First-principles data

formula & symmetry & theory & mean atomic volume [Å³ per atom] \\
\hline
AcPS & Pnma & r²SCAN+rVV10 & 25.3 \\